Simulation summary

Ta₂NbC₃ (10-10) surface (P-3m1), thickness t = 5.4 Å; DFT-LDA; work function Φ 4.32 eV
NaLaTi₂O₆ (sodium lanthanum titanate) (I-42m), calcium incorporated on the sodium sublattice, 1 of 4 replaced; DFT (PBEsol); computed largest Eg near the Fermi energy 2.202 eV; computed energy of the lowest unoccupied state relative to the highest occupied state 0.000 eV
AlGaAs2 (Cm), (010) surface, 17.9 Å film; DFT-LDA; E_vac − E_CBM 4.12 eV
SnGe₇Se₈ (Cm), chlorine incorporated on the selenium sublattice (site 6 of 6), 1 of 16 replaced; r²SCAN+rVV10; computed largest Eg near the Fermi energy 0.934 eV; computed energy of the lowest unoccupied state relative to the highest occupied state 0.000 eV
CdZn4S5 (R3m); PET-OMat-S+D3(BJ) (machine-learned potential); c44 23.98 GPa
Pt₂SSe₃ (Pm), neutral sulfur vacancy, supercell size: 24 atoms; PBE+D3(BJ); avg. 1NN radial relaxation around the defect (+ outward, − inward) 0.006 Å; displacement d_max of the most displaced host atom 0.091 Å
ZrSn2Se6 (C2/m), sheet, 1 layer; rev-vdW-DF2; ionization potential (IP) 6.03 eV
GeBiSbTe₄ (R3m), two-dimensional (2D) nanosheet, 1-layer-thick film; rev-vdW-DF2; E_form -0.10 eV/atom